{"compound": "α-Al2O3", "space_group": "R-3c", "system": "Hf on Al's site next to Y on Al's site, in its lowest form at each charge", "method": "DD-r2SCAN", "remark": "the supercell may bias an open shell's anisotropy; not checked against measurements", "formation energy sensitivity to equibiaxial tensile strain in the (001) plane for the defect with charge 0, ∂E_form/∂ε [meV/%]": -856, "formation energy change per unit tensile strain under [100] uniaxial stress, defect charge 0 [meV/%]": -302}
{"compound": "Sn-substituted GaN (P63mc, N-site dopant fraction 6.25%, dopant concentration 2.7×10²¹ cm⁻³)", "system": "non-SOC calculation, ordered array of neutral impurities, host at its undoped r2SCAN lattice constants", "method": "TASK on r2SCAN geometries", "remark": "not checked against measurements", "Sn-projected weight of the conduction-band edge [%]": 0.6, "CBM exchange splitting ΔEex (minority − majority) [eV]": 0.016}
{"compound": "clean C54-TiSi2(001)", "system": "C atom (bonded to H, N and 2 C; one of 2 alike) of intact adsorbed SiH3(NiPr2), adsorbed at an areal density of 0.64/nm²", "method": "PBEsol ΔSCF on r2SCAN+rVV10 geometries", "remark": "its lab check passed, but had no case like this; the thin slab distorts; the surface is metastable, as it has a lower form; a bond of the surface opens; the hole is probably overscreened in this small cell; a charge-transfer final state, so the main line may lie higher", "EB(C 1s) (EF = 0, calibrated to one experimental line) [eV]": 286.18}
{"compound": "anatase titanium dioxide", "system": "substitutional molybdenum on the titanium site", "method": "DD-RSH-CAM", "remark": "a further charge may be stable", "maximum stable charge state, q_max [e]": 2}
{"compound": "aqueous conversion of [Bi(C2H8N2)2(H2O)4]³⁺ (distorted dodecahedral, singlet, ligand bound by 4 amine N) to [Bi(C2H8N2)(C2H9N2)(OH)(H2O)2]³⁺ (pentagonal pyramidal, singlet, ligand bound by 3 amine N, protonated at amine N)", "system": "balanced by liquid water; ligand, in any protonation state: ethylenediamine", "method": "PBE0-D3(BJ)/SMD//B3LYP-D4 with no outer waters", "remark": "not checked against measurements", "standard Gibbs energy change (ΔG°, 25 °C) [kJ mol⁻¹]": -9.1}
{"compound": "regular O atom near the interface of SiO2 on Si0.75Ge0.25(001) strained to Si", "system": "0.2 Å into the Si0.75Ge0.25 from interface 2, total charge +1, reaction: H in a bond of the channel → H on the interface's O", "method": "r2SCAN + transition-state theory with a kT/h prefactor", "remark": "one path at one site in one model; more than one step, with one saddle converged; not checked against measurements", "log10(kf/s⁻¹) with zero-point energy correction at 125 °C": -6.2, "log10(kf/s⁻¹) with zero-point energy correction at 400 °C": 1.8, "log10 k_−1 (k_−1 in s⁻¹, reverse step, ZPE-corrected) at 125 °C": -3.9, "log10 k_−1 (k_−1 in s⁻¹, reverse step, ZPE-corrected) at 400 °C": 3.2}
{"compound": "dissociation of adsorbed CH3CH2OH to adsorbed CH3CHOH and H on Mo(110) with 2.3 preadsorbed acetylacetonate ligands per nm²", "system": "1.75 nm² cell, acac: acetylacetonate", "method": "RPBE//rev-vdW-DF2", "remark": "the layer has a lower arrangement that the search missed; the clean surface's cell may differ in width", "ΔEa,app (covered − clean), with gas-phase reference states [eV]": 0.84}
{"compound": "HfO2 in the tetragonal P42/nmc structure with La replacing 12.5% of the cations, charge-balanced by vacancies on 3.12% of the O sites", "system": "epitaxially strained to the (001) plane of the polar phase at +2% biaxial strain, in its own lowest-energy orientation, single Hf28La4O62 SQS", "method": "DFT-LDA", "remark": "not checked against measurements; the tetragonal cell is distorted, and is tetragonal only on average", "average ion-clamped dielectric constant ε∞": 5.06}
{"compound": "antipolar orthorhombic (Pbca) HfO2 with Y on 12.5% of the cation sites, Ti on 6.25% of the cation sites and compensating vacancies on 3.12% of the O sites", "system": "stress-free, one quasi-random Hf26Y4Ti2O62 cell", "method": "DFT (PBEsol)", "remark": "not checked against measurements", "calculated energy band gap (counting any defect levels) [eV]": 2.74}
{"compound": "the gas-phase oxidative addition IrCl3 + H2O → IrH(OH)Cl3", "method": "transition-state theory with Eckart tunneling on ωB97M-V//ωB97X-D3(BJ)", "remark": "this method missed its lab check on rates; may be far slower at low pressure; the pair may be trapped as a complex; strong spin-orbit coupling is left out", "log10 of the high-pressure-limit rate constant (cm³ molecule⁻¹ s⁻¹) at 100 °C": -22.9, "log10 of the high-pressure-limit rate constant (cm³ molecule⁻¹ s⁻¹) at 200 °C": -20.9, "log10 of the high-pressure-limit rate constant (cm³ molecule⁻¹ s⁻¹) at 300 °C": -19.6, "log10 of the high-pressure-limit rate constant (cm³ molecule⁻¹ s⁻¹) at 400 °C": -18.6}
{"compound": "Mo at the Rh(111)/TiN(001) coincidence interface", "system": "preferred site, area per solute 1.00 nm², surface cell ratio 16:11, relative rotation 4.3°, residual TiN strain 2.4% / -0.8%", "method": "r2SCAN meta-GGA", "remark": "an idealized interface, with no sites tried inside the TiN", "nearest Rh neighbour distance from the Mo solute [angstrom]": 2.61, "net Bader charge of the Mo solute [e]": 1.08, "μ_Hirshfeld(Mo solute) [μB]": 0.00, "Voronoi volume of the Mo solute [Å^3]": 13.8}
{"compound": "baddeleyite (zirconia)", "system": "defect pair of substitutional silicon on the zirconium site and substitutional niobium on the zirconium site, charge -1, spin 1, about C1 symmetry, nucleus: Nb with 7 O at 2.15 to 2.30 Å, part of the defect and with the most spin", "method": "HSE06 hybrid DFT", "remark": "transition-metal guests' couplings missed their lab check; the orbital term is left out, and may be large", "anisotropic hyperfine constant b of ⁹³Nb (A∥ = a + 2b) [MHz]": 27.3}
{"compound": "tantalum hemicarbide", "space_group": "No. 164", "system": "gold diffusion by exchange with a vacancy, Ta-site substitutional–vacancy pair, vacancy also on the Ta site", "method": "optB86b-vdW on r2SCAN geometries", "remark": "not checked against measurements", "Eb(solute–vacancy), with Eb > 0 for attraction [eV]": 1.01}
{"compound": "antipolar orthorhombic (Pbca) Hf0.5Zr0.5O2 co-doped with 3.12 cat.% La and 3.12 cat.% P", "system": "unstressed, disorder represented by a single Hf15Zr15LaPO64 quasirandom cell", "method": "DFT-LDA", "remark": "not checked against measurements", "calculated energy band gap (counting any defect levels) [eV]": 3.63}
{"compound": "hydroxylated bixbyite In2O3(111), with 3.4 bridging OH per nm²", "system": "band of the Hf-O stretch of OH bonded to Hf and In (mixed with the In-O stretch of OH bonded to Hf and In; one mode per cell) at the reacting site after the step O-H* + HfCl4 → O-HfCl3* + HCl, 1.8 nm² cell", "method": "rev-vdW-DF2", "remark": "such values missed their lab check in r2SCAN+rVV10; noisy force constants; the product may have lower forms", "harmonic frequency ω [1/cm]": 404}
{"compound": "Zn at the Ru(0001)/TiN(001) coincidence interface", "system": "areal solute density 1/1.01 nm⁻², commensurate 16:11 surface cells, θ = 4.3°, ε(TiN) = 3.1%, -0.2%", "method": "r2SCAN meta-GGA", "remark": "this method missed its lab check; an idealized interface, with no sites tried inside the TiN", "Rice-Wang change in work of separation per solute atom, solute on the Ru fracture surface (negative if embrittling) [eV]": -0.24, "change in ideal work of separation per area, solute remaining on the Ru surface [J/m2]": -0.04}
{"compound": "rutile germanium dioxide", "space_group": "No. 136", "system": "substitutional aluminum on the germanium site, net spin moment: 1 μB for charge 0, 0 μB for charge -1", "method": "DD-r2SCAN", "remark": "the carrier changes its orbital on the way; from an extrapolated curve; such barriers missed their lab check, and real ones can be far lower", "Eb (Marcus), electron capture, q = 0 [eV]": 1.25, "height of the crossing point above the initial-state minimum in the configuration coordinate diagram, hole capture at q = -1 [eV]": 0.04, "Marcus activation energy for hole capture by the defect in charge state -1 [eV]": 0.04}
{"compound": "CH3CHO adsorbed on Al/Ru-terminated RuAl(110)", "method": "rev-vdW-DF2", "zero-point energy change on adsorption (ΔZPE) [eV]": -0.02, "q_ads (Bader) [e]": -0.85, "work-function difference between the surface with and without the adsorbate, one adsorbate per 1.01 nm² [eV]": -0.33, "maximum harmonic vibrational wavenumber of the adsorbate [1/cm]": 3036}
{"compound": "vapor-phase conversion of RhF6 and SiH2I2 into RhF5I and SiH2FI by exchange of ligands", "method": "r2SCAN-D4//ωB97X-D3(BJ)", "remark": "not checked against measurements; spin-contaminated; a ground state's spin is unsure", "H(products) − H(reactants) at 298 K [kJ mol⁻¹]": -139.6}
{"compound": "monoclinic hafnium oxide", "space_group": "No. 14", "system": "defect pair of substitutional magnesium on the hafnium site and substitutional carbon on the oxygen site, S = 1/2 center of charge -1 and roughly C1 symmetry, on the O site coordinated by 3 Hf at 2.08 Å on average", "method": "HSE06 hybrid DFT", "remark": "this charge is never the stable one", "total carbon spin population [electrons]": 0.65, "total hafnium spin population [electrons]": 0.10, "total magnesium spin population [electrons]": 0.01, "total oxygen spin population [electrons]": 0.24}
{"compound": "clean (111) surface of Cu", "system": "reaction MoF6 → MoF5* + F* (dissociative adsorption), surface cell area 0.88 nm²", "method": "transition-state theory on rev-vdW-DF2//r2SCAN+rVV10", "remark": "r2SCAN+rVV10 missed its lab check on barriers; a higher saddle may lie on the way; its electronic state is in doubt; the path was followed in a higher electronic state", "log10 of the reaction rate per free site in s⁻¹ from the gas at 1 Torr and 100 °C": -3.6, "log10 of the reaction rate per free site in s⁻¹ from the gas at 1 Torr and 200 °C": -2.5, "log10 of the reaction rate per free site in s⁻¹ from the gas at 1 Torr and 300 °C": -1.8, "log10 of the reaction rate per free site in s⁻¹ from the gas at 1 Torr and 400 °C": -1.2, "log10 of the surface reaction rate constant in s⁻¹, starting from the adsorbed state, at 100 °C": -3.6, "log10 of the surface reaction rate constant in s⁻¹, starting from the adsorbed state, at 200 °C": -0.3}
{"compound": "interstitial O in a non-crystalline In-Ga-Zn mixed oxide (In:Ga:Zn = 1:1:2 by moles of metal)", "system": "charge 0, as a peroxide ion, with O bonded to Ga at 1.93 Å, Zn at 2.04 Å, and O bonded to Ga at 1.89 Å, Zn at 1.97 Å", "method": "r2SCAN meta-GGA", "remark": "a learned potential made the glass; the holes would rather be in the valence band", "internuclear separation of the bonded O–O pair [angstrom]": 1.480, "highest harmonic wavenumber of the defect with the host atoms frozen [1/cm]": 866, "⟨q_Bader⟩ of those O atoms [e]": -0.70}
{"compound": "amorphous InGaZnO4 with 6.9 OH per nm²", "system": "band of the bend of OH bonded to Ga (one mode per cell) at the reacting site before the step O-H* + SiH3(NiPr2) → O-SiH3* + HNiPr2, 1.2 nm² cell", "method": "r2SCAN+rVV10", "remark": "such values missed their lab check in r2SCAN+rVV10; one small patch, and a learned potential made the glass", "harmonic frequency ω [1/cm]": 985, "ω_harm (D in place of H) [1/cm]": 731}
{"compound": "atomic H adsorbed on Si-terminated NbSi2(10-12) precovered with 3.9 N(CH3)2 per nm²", "system": "1.53 nm² cell", "method": "rev-vdW-DF2", "remark": "this method missed its lab check on clean surfaces", "H2(g)-referenced formation energy [eV]": -0.41, "change in adsorbate binding energy from the clean surface (positive = weakened, negative = strengthened) [eV]": 0.04}